DFT results

r2SCAN+rVV10 predicts that antipolar orthorhombic (Pbca) HfO2 with Al on 6.25% of the cation sites and Nb on 6.25% of the cation sites (stress-free, one quasi-random Hf28Al2Nb2O64 cell) (remark: not checked against measurements) has a total energy relative to the ferroelectric orthorhombic phase (Pca21) of 0.6 meV per formula unit.

r2SCAN+rVV10 gives non-polar orthorhombic (Pbcn) HfO2 with Y on 6.25% of the cation sites and Ta on 6.25% of the cation sites (stress-free, one quasi-random Hf28Y2Ta2O64 cell) (remark: not checked against measurements) a total energy relative to the ferroelectric orthorhombic phase (Pca21) of 60.9 meV per formula unit.

r2SCAN+rVV10 predicts that tetragonal P42/nmc Hf0.5Zr0.5O2 co-doped with Al on 12.5% of cation sites and F on 6.25% of anion sites (fully relaxed, single Hf14Zr14Al4O60F4 SQS) (remark: this method missed its lab check; a more distorted form of the stress-free polar phase is lower; the tetragonal cell is distorted, and is tetragonal only on average) has a total energy relative to the ferroelectric orthorhombic phase (Pca21) of -23.1 meV per formula unit.

LDA gives Er:ZrO2 in the antipolar Pbca phase, 6.25 cation% Er, with compensating V_O on 1.56% of O sites (fully relaxed, single Zr30Er2O63 SQS) (remark: not checked against measurements) a total energy relative to the ferroelectric orthorhombic phase (Pca21) of -8.7 meV per formula unit.

HSE06 on r2SCAN+rVV10 geometries predicts that Sn:Hf0.5Zr0.5O2 in the non-polar Pbcn phase, 18.8% Sn on cation sites (fully relaxed, single Hf13Zr13Sn6O64 SQS) (remark: not checked against measurements) has a total energy relative to the ferroelectric orthorhombic phase (Pca21) of -51.0 meV per formula unit.

PBEsol gives Gd/Nb co-doped tetragonal HfO2 (P42/nmc) with 3.12% Gd and 3.12% Nb on the cation sites (fully relaxed, single Hf30GdNbO64 SQS) (remark: the same calculation in r2SCAN+rVV10 missed its lab check) a total energy relative to the ferroelectric orthorhombic phase (Pca21) of 62.8 meV per formula unit.

LDA predicts that Ga,Ta co-doped antipolar orthorhombic Pbca Hf0.5Zr0.5O2 with 6.25% Ga and 6.25% Ta on the cation sites (fully relaxed, single Hf14Zr14Ga2Ta2O64 SQS) (remark: not checked against measurements) has a total energy relative to the ferroelectric orthorhombic phase (Pca21) of -2.7 meV per formula unit.

PBEsol predicts that P42/nmc-phase Hf0.5Zr0.5O2 with 6.25% La and 3.12% Ge cation substitution, compensated by vacancies on 1.56% of the O sites (fully relaxed, single Zr15Hf14La2GeO63 SQS) (remark: the same calculation in r2SCAN+rVV10 missed its lab check) has a total energy relative to the ferroelectric orthorhombic phase (Pca21) of -15.5 meV per formula unit.